| crystal | symmetry | functional | compression modulus [GPa] |
|---|---|---|---|
| ZnGa2SiAs4 | I-42m, no. 121 | r²SCAN | 75 |
| Mn2CoSi | I4/mmm | r²SCAN | 164 |
| SrPt4P6 | C2/c, no. 15 | r²SCAN | 154 |
| Pt2AgB2 | I4/mmm | r²SCAN | 164 |
| MgPdF6 | R-3 | r²SCAN | 39 |
| Zn3NF3 | Pm-3m | r²SCAN | 144 |
| WMnPd6 | P4/mmm, no. 123 | r²SCAN | 194 |
| Hf2PdPt | Amm2, no. 38 | r²SCAN | 175 |
| Ta3Mo2 | I4/mmm | r²SCAN | 230 |
| MgAg3Zn2 | Cmmm, no. 65 | r²SCAN | 92 |
| Ca3YPd4 | P4/mmm, no. 123 | r²SCAN | 65 |
| Rb6TeO6 | R-3 | r²SCAN | 24 |
| K2LiGaBi2 | Ibam | r²SCAN+rVV10 | 21 |
| Sc3Rh3GeAs2 | P-62m | r²SCAN | 158 |
| C30H30Er2N2O16 | P-1 | r²SCAN+rVV10 | 24 |
| TiNb14In | P4/mmm | r²SCAN | 165 |
| CdAlBiTe | R3m | r²SCAN+rVV10 | 44 |
| BaGeS3 | P2_1/c, no. 14 | r²SCAN+rVV10 | 31 |
| CaSnWO6 | P-31c, no. 163 | r²SCAN | 106 |
| ScTe | P-6m2, no. 187 | r²SCAN+rVV10 | 68 |
| BaRh2(SeO3)4 | P2/c, no. 13 | r²SCAN | 62 |
| Sc3GeC | Pm-3m, no. 221 | r²SCAN | 112 |
| Ca2Au3Al | Cm, no. 8 | r²SCAN | 72 |
| TaSbSe4 | C2/m, no. 12 | r²SCAN+rVV10 | 33 |
| ordered BaTe0.5Se0.375S0.125 | R-3m, no. 166 | r²SCAN+rVV10 | 37 |
| Cu4AuZn8 | I4/mmm, no. 139 | r²SCAN | 111 |
| La2W2Si2C | C2/m, no. 12 | r²SCAN | 123 |
| Ba2Au2Zn3 | C2/m, no. 12 | r²SCAN | 50 |
| SrAg2Se2 | P-3m1 | r²SCAN+rVV10 | 56 |
| Cr3Si | Pm-3n | r²SCAN | 147 |
| CaPd4As3 | P4/mmm, no. 123 | r²SCAN | 112 |
| La2ZnIn8 | P4/mmm, no. 123 | r²SCAN | 54 |